Relaxed structures from a DFT study of SiMe3(NHSiMe3) adsorbed on bare hexagonal La2O3(0001)

They can include metastable forms and reference structures, such as a clean host or a free molecule. Learned potentials proposed many of the starting structures, and made any amorphous part.

A slab (C6H19La36NO54Si2), relaxed in r2SCAN+rVV10 with the first 45 atoms held:
118
Lattice="11.7859 0 0 -5.893 10.2069 0 0 0 34" pbc="T T F"
O 1.963 1.134 5
O 5.891 1.134 5
O 9.82 1.134 5
O -0.001 4.536 5
O 3.927 4.536 5
O 7.856 4.536 5
O -1.966 7.938 5
O 1.963 7.938 5
O 5.891 7.938 5
La -0.001 2.267 5.603
La 3.928 2.267 5.603
La 7.856 2.267 5.603
La -1.965 5.67 5.603
La 1.963 5.67 5.603
La 5.892 5.67 5.603
La -3.93 9.072 5.603
La -0.001 9.072 5.603
La 3.928 9.072 5.603
O 3.926 0 7.106
O 7.855 0 7.106
O 11.784 0 7.106
O 1.962 3.402 7.106
O 5.891 3.402 7.106
O 9.819 3.402 7.106
O -0.002 6.805 7.106
O 3.926 6.805 7.106
O 7.855 6.805 7.106
La 1.96 1.131 8.585
La 5.888 1.131 8.585
La 9.817 1.131 8.585
La -0.005 4.533 8.585
La 3.924 4.533 8.585
La 7.853 4.533 8.585
La -1.969 7.936 8.585
La 1.96 7.936 8.585
La 5.888 7.936 8.585
O -0.004 2.265 9.241
O 3.924 2.265 9.241
O 7.853 2.265 9.241
O -1.968 5.668 9.241
O 1.96 5.668 9.241
O 5.889 5.668 9.241
O -3.933 9.07 9.241
O -0.004 9.07 9.241
O 3.924 9.07 9.241
O 1.965 1.124 11.027
O 5.892 1.139 11.038
O 9.81 1.132 11.026
O 0.001 4.542 11.021
O 3.911 4.534 11.025
O 7.862 4.523 11.04
O -1.98 7.933 11.013
O 1.964 7.928 11.033
O 5.893 7.945 11.021
La -0.002 2.272 11.68
La 3.921 2.272 11.682
La 7.857 2.261 11.686
La -1.959 5.672 11.686
La 1.957 5.665 11.697
La 5.883 5.669 11.681
La -3.93 9.065 11.676
La -0.011 9.061 11.676
La 3.926 9.069 11.681
O -0.05 6.838 13.138
O -0.013 0.029 13.18
O -1.901 3.386 13.182
O 1.936 3.368 13.158
O 5.861 3.437 13.158
O 3.973 6.811 13.15
O 7.836 6.79 13.165
O -1.959 10.178 13.155
O 1.955 10.176 13.161
La 1.96 1.112 14.636
La 5.887 1.118 14.638
La 1.957 7.969 14.636
La 9.842 1.129 14.683
La -0.018 4.517 14.697
La 3.936 4.526 14.681
La 7.837 4.55 14.65
La -1.962 7.937 14.665
La 5.885 7.924 14.666
O 3.928 2.239 15.233
O 7.842 2.276 15.197
O 1.944 5.697 15.155
O -1.976 5.666 15.256
O 5.885 5.663 15.296
O -3.935 9.062 15.256
O -0.003 9.075 15.285
O 3.928 9.069 15.264
O 0.03 2.251 15.356
H 8.998 1.914 17.172
H 2.725 5.032 17.192
H 0.39 2.821 17.332
H 3.295 3.335 17.313
H 10.425 0.899 17.607
H -2.396 4.905 17.561
C 3.032 4.237 17.879
C 9.661 1.587 17.982
N 0.242 3.324 18.21
H 3.923 4.563 18.422
C -2.442 4.562 18.6
H 9.032 1.017 18.672
Si -1.352 3.062 18.854
H 8.302 4.347 18.855
Si 1.63 3.907 19.073
H -2.115 5.398 19.225
H 0.875 6.261 19.172
H 2.49 1.727 19.889
C 1.173 5.515 19.913
C 2.258 2.69 20.352
H 2.02 5.918 20.474
H 0.344 5.399 20.615
C -1.299 2.682 20.688
H 3.175 3.062 20.818
H -0.784 1.74 20.886
H 1.534 2.509 21.147
H 9.463 2.585 21.061
H -0.814 3.461 21.277

A slab (C6H19La36NO54Si2), relaxed in r2SCAN+rVV10 with the first 45 atoms held:
118
Lattice="11.7859 0 0 -5.893 10.2069 0 0 0 34" pbc="T T F"
O 1.963 1.134 5
O 5.891 1.134 5
O 9.82 1.134 5
O -0.001 4.536 5
O 3.927 4.536 5
O 7.856 4.536 5
O -1.966 7.938 5
O 1.963 7.938 5
O 5.891 7.938 5
La -0.001 2.267 5.603
La 3.928 2.267 5.603
La 7.856 2.267 5.603
La -1.965 5.67 5.603
La 1.963 5.67 5.603
La 5.892 5.67 5.603
La -3.93 9.072 5.603
La -0.001 9.072 5.603
La 3.928 9.072 5.603
O 3.926 0 7.106
O 7.855 0 7.106
O 11.784 0 7.106
O 1.962 3.402 7.106
O 5.891 3.402 7.106
O 9.819 3.402 7.106
O -0.002 6.805 7.106
O 3.926 6.805 7.106
O 7.855 6.805 7.106
La 1.96 1.131 8.585
La 5.888 1.131 8.585
La 9.817 1.131 8.585
La -0.005 4.533 8.585
La 3.924 4.533 8.585
La 7.853 4.533 8.585
La -1.969 7.936 8.585
La 1.96 7.936 8.585
La 5.888 7.936 8.585
O -0.004 2.265 9.241
O 3.924 2.265 9.241
O 7.853 2.265 9.241
O -1.968 5.668 9.241
O 1.96 5.668 9.241
O 5.889 5.668 9.241
O -3.933 9.07 9.241
O -0.004 9.07 9.241
O 3.924 9.07 9.241
O 1.962 1.128 11.026
O 5.888 1.135 11.02
O 9.816 1.131 11.019
O -0.003 4.535 11.03
O 3.921 4.533 11.028
O 7.854 4.531 11.02
O -1.97 7.937 11.036
O 1.962 7.935 11.032
O 5.89 7.939 11.034
La -0.004 2.26 11.68
La 3.924 2.262 11.685
La 7.853 2.264 11.678
La -1.973 5.665 11.683
La 1.961 5.667 11.679
La 5.893 5.665 11.682
La -3.932 9.073 11.694
La -0.004 9.078 11.682
La 3.926 9.077 11.681
O 7.85 0.014 13.145
O 3.944 0.015 13.153
O 11.769 0.019 13.151
O 1.954 3.393 13.177
O 5.887 3.406 13.167
O 9.819 3.386 13.157
O 0.001 6.803 13.17
O 3.929 6.793 13.174
O 7.845 6.765 13.154
La 9.809 1.145 14.644
La 1.957 1.141 14.687
La 5.888 1.138 14.658
La 0.004 4.526 14.656
La 3.927 4.535 14.673
La 7.85 4.537 14.668
La -1.945 7.927 14.663
La 1.958 7.931 14.652
La 5.873 7.927 14.657
O -3.93 9.058 15.203
O 3.909 9.084 15.245
O -0.015 2.266 15.289
O 3.926 2.268 15.277
O 7.85 2.269 15.272
O -1.959 5.651 15.259
O 1.96 5.668 15.28
O 5.89 5.668 15.289
O 0.01 9.077 15.254
H -2.851 8.228 17.244
H 5.156 8.89 17.343
H -1.55 7.022 17.443
H 6.607 7.847 17.383
H 2.403 0.257 17.488
H 0.896 1.218 17.531
C -2.047 7.88 17.907
C 5.86 8.363 17.996
H -1.329 8.695 18.018
C 1.641 0.692 18.142
H 7.335 5.84 18.416
H 5.303 7.598 18.541
H 2.134 1.435 18.774
H 8.779 4.973 18.94
C 8.066 5.753 19.225
Si -5.053 9.54 19.159
Si -2.825 7.369 19.532
H 10.672 0.704 19.821
H 7.532 5.41 20.115
N -3.888 8.631 20.064
C 11.414 0.102 20.353
H -0.823 6.334 20.559
C -1.526 7.118 20.85
H 4.986 9.547 20.924
H -0.953 8.031 21.022
H -3.783 8.899 21.032
H 0.132 0.763 21.063
H -1.976 6.817 21.799

A slab (C6H19La36NO54Si2), relaxed in r2SCAN+rVV10 with the first 45 atoms held:
118
Lattice="11.7859 0 0 -5.893 10.2069 0 0 0 34" pbc="T T F"
O 1.963 1.134 5
O 5.891 1.134 5
O 9.82 1.134 5
O -0.001 4.536 5
O 3.927 4.536 5
O 7.856 4.536 5
O -1.966 7.938 5
O 1.963 7.938 5
O 5.891 7.938 5
La -0.001 2.267 5.603
La 3.928 2.267 5.603
La 7.856 2.267 5.603
La -1.965 5.67 5.603
La 1.963 5.67 5.603
La 5.892 5.67 5.603
La -3.93 9.072 5.603
La -0.001 9.072 5.603
La 3.928 9.072 5.603
O 3.926 0 7.106
O 7.855 0 7.106
O 11.784 0 7.106
O 1.962 3.402 7.106
O 5.891 3.402 7.106
O 9.819 3.402 7.106
O -0.002 6.805 7.106
O 3.926 6.805 7.106
O 7.855 6.805 7.106
La 1.96 1.131 8.585
La 5.888 1.131 8.585
La 9.817 1.131 8.585
La -0.005 4.533 8.585
La 3.924 4.533 8.585
La 7.853 4.533 8.585
La -1.969 7.936 8.585
La 1.96 7.936 8.585
La 5.888 7.936 8.585
O -0.004 2.265 9.241
O 3.924 2.265 9.241
O 7.853 2.265 9.241
O -1.968 5.668 9.241
O 1.96 5.668 9.241
O 5.889 5.668 9.241
O -3.933 9.07 9.241
O -0.004 9.07 9.241
O 3.924 9.07 9.241
O 1.947 1.126 11.025
O 5.897 1.129 11.02
O 9.82 1.148 11.025
O 0.008 4.524 11.043
O 3.926 4.544 11.018
O 7.835 4.524 11.008
O 1.951 7.932 11.039
O 5.903 7.931 11.026
O -1.971 7.953 11.044
La 0.001 2.254 11.701
La 3.916 2.262 11.684
La 7.853 2.268 11.676
La -1.982 5.661 11.673
La 1.969 5.663 11.68
La 5.89 5.667 11.676
La -3.941 9.082 11.701
La -0.004 9.082 11.682
La 3.935 9.077 11.676
O 5.843 10.178 13.123
O 7.891 0.006 13.158
O 3.951 0.071 13.171
O 2.038 3.394 13.172
O 5.836 3.371 13.189
O 9.764 3.459 13.151
O 7.877 6.729 13.152
O -0.045 6.776 13.18
O 3.946 6.832 13.162
La 9.787 1.125 14.64
La -0.011 4.571 14.639
La -1.944 7.914 14.638
La 1.981 7.949 14.649
La 5.867 7.916 14.64
La 1.959 1.132 14.749
La 5.869 1.154 14.667
La 3.931 4.509 14.668
La 7.868 4.544 14.668
O -0.029 2.284 15.142
O -3.931 9.041 15.146
O 1.974 5.684 15.229
O 0.015 9.078 15.221
O 7.845 2.274 15.272
O -1.96 5.675 15.347
O 5.891 5.66 15.272
O 3.93 9.076 15.304
O 3.918 2.263 15.414
H 1.43 3.801 16.978
H -1.893 9.569 16.968
H 10.571 0.524 17.267
H 5.731 8.899 17.264
H 9.919 2.174 17.432
H 6.833 7.509 17.432
H -0.161 4.307 17.594
H -2.241 7.933 17.578
N 1.673 0.973 17.85
H 2.555 1.482 17.771
C 0.767 3.78 17.845
C -2.24 8.999 17.833
C 10.499 1.39 17.93
C 6.447 8.406 17.927
Si 0.401 2.04 18.441
Si -3.93 9.544 18.434
H 1.255 4.369 18.626
H -1.486 9.129 18.614
H 9.918 1.069 18.798
H 5.879 8.067 18.797
C 0.36 2.171 20.314
C -3.829 9.439 20.306
H -0.323 2.982 20.588
H -3.468 8.441 20.577
H 1.339 2.415 20.733
H -3.126 10.164 20.723
H -0.001 1.267 20.803
H -4.79 9.578 20.802
